Simulation summary

We ran PBEsol (partly with r2SCAN force constants) + T-matrix and Boltzmann transport on copper substituting for hafnium (Cu_Hf) in monoclinic HfO2 in No. 14 (charge state -2, 1 unpaired electron, off-center Cu, free-carrier scattering neglected, defect concentration 1×10²⁰ cm⁻³) (remark: the same calculation in r2SCAN missed its lab check on dopants that give free carriers; the defect's scattering is probably a little low; leaves out scattering by the defect's spin or reorientation; the host's anharmonic force constants fit less well than usual) and found that its mean phonon-defect scattering rate (1.5 THz) is 11 ns⁻¹, its mean phonon-defect scattering rate (2 THz) is 36 ns⁻¹, its mean phonon-defect scattering rate (3 THz) is 78 ns⁻¹, its mean phonon-defect scattering rate (4 THz) is 84 ns⁻¹, its mean phonon-defect scattering rate (6 THz) is 92 ns⁻¹ and its mean phonon-defect scattering rate (8 THz) is 110 ns⁻¹.